| formula | symmetry | case | method | remark | result |
|---|---|---|---|---|---|
| clean AlN(10-10) slab | - | surface Al atom (bonded to 3 N, and to C of the adsorbate; 0.2 Å above the adsorbate-free surface's top heavy atom) beside reacted AlMe2Cl (split into CH3AlCl (on Al and N) and CH3 (on Al)), surface concentration Γ = 1.08 nm⁻² | r2SCAN+rVV10 | other products may be lower | shortest Al-N bond distance 1.91 angstrom; max. Al-N bond distance 1.97 angstrom; length of the Al-C bond to the adsorbed species 1.97 angstrom |
| InGaZnO4 (indium gallium zinc oxide) | P2/m | H interstitial next to a native O interstitial, ordered cations, spin moment of 0 μB in the +1 charge state and 1 μB in the 0 charge state, with the +1 state in a metastable geometry | DD-r2SCAN | a lower electronic state was found; one charge is never the lowest (negative U); such values missed their lab check | reorganisation energy λ for q = +1, starting at the q = 0 equilibrium geometry 3.30 eV |
| wurtzite Al0.75Sc0.25N doped with 8.33% In on the cation sites | - | single-domain, fully relaxed Al32Sc12In4N48 supercell, one special quasi-random structure | PBEsol | not checked against measurements | second-order elastic constant C11 295 GPa; second-order elastic constant C12 140 GPa; second-order elastic constant C13 124 GPa; second-order elastic constant C33 230 GPa; second-order elastic constant C44 89 GPa |
| CN adsorbed on C-precovered Ir(111) with 3.9 C atoms per nm² | - | simulation cell of 1.03 nm² in the surface plane | rev-vdW-DF2 | the search may have missed a lower arrangement of the layer | closest C(ads)–Ir(surf) contact 1.96 angstrom; intra-adsorbate C–N bond length 1.17 angstrom |
| gaseous Ta(NtBu)(NEtMe)3 | - | name: (tert-butylimido)tris(ethylmethylamido)tantalum (TBTEMT) | ωB97M-V//ωB97X-D3(BJ) | the ion is at best metastable | Ta 5d character of the excess-electron orbital in the relaxed anion 72 %; Ta 6s character of the excess-electron orbital in the relaxed anion 9 %; N 2p character of the excess-electron orbital in the relaxed anion 7 %; root-mean-square (RMS) radius of the orbital occupied by the extra electron in the geometry-optimized anion 1.8 angstrom |
| In-Ga-O in the amorphous phase (In:Ga at. ratio 1:1) | - | O atom (bonded to 4 In and 1 Ga at 2.19 to 2.36 Å), melt-quench model no. 3, without defects | LAK on r2SCAN geometries | such values missed their lab check; a learned potential made the glass | C_Q (e²qQ/h) of ¹⁷O -1.75 MHz |
| AlMeCl2 adsorbed on a free monolayer of MoS2 | - | undissociated, 0.72 molecules/nm² | r2SCAN+rVV10 | - | Bader net charge on the adsorbed molecule or its fragments 0.03 e; adsorption-induced vacuum level shift 0.49 eV |
| Ta at the Σ13 (31-40)[0001] STGB in hcp Ru | - | solute on the Ru site 2.2 Å away from the interface plane, boundary area of 0.83 nm² per solute atom | r2SCAN | this method missed its lab check | E_seg vs. substitutional solute in bulk Ru (E_seg < 0: segregation favored) -0.44 eV |
| freestanding (0001)-oriented film of wurtzite GaN (P63mc, 6 cation layers thick) | - | (2×2) surface cell of 35 Å², F⁻ added to the positive face and H⁺ to the negative face, 3 of each | r2SCAN+rVV10 | not checked against measurements | tensile (+) or compressive (−) surface stress along the cell's 6.37 Å axis 1.13 N/m; tension-positive surface stress at right angles to the cell's 6.37 Å side 1.16 N/m; magnitude of the surface stress fxy (x along the 6.37 Å cell edge) 0.01 N/m |
| amorphous Ga-Zn oxide (Ga:Zn = 1:1) | - | O atom (of a hydroxyl; neighbours Ga at 1.88 Å (which has 4 O), Zn at 2.07 Å (5 O), Zn at 2.27 Å (5 O); H at 1.001 Å; 1.0 Å from the defect) at interstitial H (charge +1; as a hydroxyl; nearest metals Ga at 2.2 Å, Zn at 2.4 Å, Zn at 2.5 Å, Zn at 2.6 Å and Ga at 2.7 Å) | HSE06 on r2SCAN geometries | such values missed their lab check; a learned potential made the glass; the sign means little, as η is near 1 | C_Q (e²qQ/h) of ¹⁷O 5.06 MHz; electric field gradient asymmetry parameter 0.76 |
| interstitial hydrogen in amorphous indium gallium zinc oxide (In:Ga:Zn = 5:1:6) | - | number of atoms: 162, sample index: 7, Fermi level: CBM, reference: ½H2 | HSE06 | a learned potential made the glass; the activation energy is too high, to judge by measurements | E_f + Em (lowest formation energy, long-range migration barrier), q = +1 -0.09 eV |
| a shorted capacitor of tetragonal (P4mm) PbTiO3 (001) between Pt(001) electrodes | - | 9 cation planes thick, ending in TiO2, fcc Pt strained to fit the film, abrupt single-domain model | LDA on r2SCAN+rVV10 geometries | the same calculation in r2SCAN+rVV10 missed its lab check; the film is so thin that its interfaces distort its middle; a band edge is near the Fermi level in r2SCAN+rVV10, so carriers may spill into the film; includes any change in the interface's bonding | Φn(P away from electrode) − Φn(P toward electrode) 0.61 eV |
| gas-phase reaction SbH2(NEt2) → SbH + HNEt2 | - | - | ωB97M(2)//PBE0-D3(BJ) | not checked against measurements | ΔH_rxn at 298 K 72.9 kJ/mol |
| amorphous SiO2 with a surface OH density of 4.1 nm⁻² | - | etch step (*O)2SiF2 + MeOH(g) → (*O)SiF2(OCH3) + *OH (MeOH breaking the Si-O back bond; once the site has reacted with 1 HF), at the Si atom initially bonded to two F (1.57, 1.58 Å) and two O (1.59, 1.61 Å), 1.61 Å bond cleaved, 1.45 nm² surface cell | rev-vdW-DF2//r2SCAN+rVV10 | r2SCAN+rVV10 missed its lab check on barriers; a higher saddle may lie on the way; one patch of a glass that a learned potential made; one site of one small amorphous model; the surface is metastable, as it has a lower form | barrier height ΔE‡ above the adsorbed pre-reaction complex 1.49 eV; barrier height relative to the separated reactants 0.65 eV; activation energy of the reverse reaction 1.03 eV |
| unpassivated MgO(100) surface | - | etch step Br2(g) → Br (on 1 Mg) + Br (on 1 O) (Br2 breaking its Br-Br bond), periodic slab with a lateral area of 1.41 nm² | HSE06-D3(BJ)//r2SCAN+rVV10 | not checked against measurements; the product is barely a minimum | activation energy of the reverse reaction 0.08 eV |
| Hf0.5Zr0.5O2 with the monoclinic P21/c structure, Ho acceptors on 6.25% of the cation sublattice, O-site vacancies (1.56%) providing charge compensation | - | zero external stress, random alloy modelled by one Hf15Zr15Ho2O63 SQS | PBEsol | - | average clamped static dielectric constant 19.0; smallest principal component of the clamped static dielectric tensor 16.1; intermediate principal value of the clamped static dielectric tensor 19.6; largest eigenvalue of the static dielectric tensor at fixed strain 21.3 |
| gas-phase reaction NbCl5(OH2) → NbCl5 + H2O | - | - | a collision-limit estimate on ωB97M(2)//PBE0-D3(BJ) | not checked against measurements | maximum possible log10 k∞ at 200 °C, k∞ in s⁻¹ 9.4; maximum possible log10 k∞ at 300 °C, k∞ in s⁻¹ 10.6; maximum possible log10 k∞ at 400 °C, k∞ in s⁻¹ 11.4 |
| single Cu adatom at an Ta-substituted B-type step of Cu(111), with every second edge atom replaced by Ta | - | - | RPBE | the same calculation in r2SCAN+rVV10 missed its lab check on metal adatoms; the adatom is metastable, as it's lower once it enters or rearranges the surface; the added element's arrangement is assumed | step-foot adsorption energy, E_ads = E(slab+atom) − E(slab) − E(atom) -3.056 eV |
| AgLi2Sn | F-43m | (111) single crystal, in-plane transport perpendicular to [10-1], fully diffuse surface scattering (p = 0) | r2SCAN + a Boltzmann size-effect model | not checked against measurements; its bulk resistivity comes from a calculation that missed its lab check | line resistivity at 295 K (5 nm CD, aspect ratio 1) 33.0 μΩ-cm; line resistivity at 295 K (10 nm CD, aspect ratio 1) 20.8 μΩ-cm; line resistivity at 295 K (20 nm CD, aspect ratio 1) 14.7 μΩ-cm |
| molecule of N2 occupying an interstice in an amorphous oxide of In and Zn in the atomic ratio 1:3 | - | vs. gas-phase N2, Fermi level set to the CB edge, site by a void, relaxed structure for q = 0: N2 molecule, r(N–Zn) = 2.27 Å at one end, no N–metal bond at the other | HSE06 (relaxed in HSE06) | a learned potential made the glass; not checked against measurements; without dispersion; one site in one model | formation energy in charge state 0 1.66 eV |
| reaction in which water breaks the Si-Br bond of aqueous SiH3-Br | - | +3 explicit H2O, pure H2O, associative | DLPNO-CCSD(T)/CBS//B3LYP-D4 plus ωB97M-V/SMD solvation | this method missed its lab check; rough, as its top isn't a saddle | Gibbs energy of activation at 25 °C taken as the largest increase from the reactants or any preceding minimum 22.9 kJ/mol; log10 of the Eyring rate constant per bond (s⁻¹) in pure water at 25 °C 8.8 |
| wz-Al0.83Sc0.17N containing compensating V_cation (2.08% of cation sites) and V_N (2.08% of N sites) | - | single-domain, fully relaxed Al39Sc8N47 supercell, one special quasi-random structure | PBEsol | - | second-order elastic constant C11 304 GPa; second-order elastic constant C12 137 GPa; second-order elastic constant C13 111 GPa; second-order elastic constant C33 223 GPa; second-order elastic constant C44 93 GPa |
| CH2OH–ScSi(010) adsorption system (scandium/silicon surface termination, Miller indices in the c < a < b setting) | - | - | rev-vdW-DF2 | - | net adsorbate charge (Bader partitioning of the electron density) -0.69 e; Δφ on adsorption at 1.16 nm² per adsorbate -0.14 eV; maximum harmonic vibrational wavenumber of the adsorbate 3651 1/cm |
| ZnTe | F-43m | slip by 1/2[1-10] on (111), in the shuffle set, under 3% tensile strain along the plane's normal, counting the work against that constant stress | PBEsol on r2SCAN geometries | not checked against measurements | unstable stacking fault energy γ_usf with relaxation only normal to the slip plane 705 mJ/m² |